At the PBEsol on HSE06 geometries level, a Mo interstitial defect (Mo_i) in GaN (charge +3, spin 3/2, about Cs symmetry, nucleus: Ga with 4 N at 1.93 to 2.00 Å, 3.68 Å from the atom with the most spin, mean of 2 alike) (remark: the isotropic part lacks core polarization) shows an isotropic hf interaction constant a of ⁶⁹Ga of 21.0 MHz and an axial hyperfine coupling constant b of ⁶⁹Ga (with A∥ = a + 2b) of 1.63 MHz. According to PBEsol on HSE06 geometries, Be on Ga's site next to interstitial H in beta-Ga2O3 (C2/m) (charge +1, spin 1/2, on the Ga site with 4 O at a mean 1.84 Å, about C1 symmetry, nucleus: Ga with 4 O at 1.82 to 1.87 Å, 3.36 Å from the atom with the most spin) (remark: the isotropic part lacks core polarization) has an isotropic hf interaction constant a of ⁶⁹Ga of -28.3 MHz and an axial hyperfine coupling constant b of ⁶⁹Ga (with A∥ = a + 2b) of 0.74 MHz. At the r²SCAN on HSE06 geometries level, Ga on As's site next to O on As's site in zinc-blende GaAs (F-43m) (charge 0, spin 1/2, about C1 symmetry, nucleus: Ga with 3 As at 2.46 to 2.50 Å and 1 Ga at 2.49 Å, 2.49 Å from the atom with the most spin) (remark: the isotropic part lacks core polarization; in a test radical the isotropic part was over 25% off the all-electron value) shows an isotropic hf interaction constant a of ⁶⁹Ga of 264 MHz and an axial hyperfine coupling constant b of ⁶⁹Ga (with A∥ = a + 2b) of 24.0 MHz.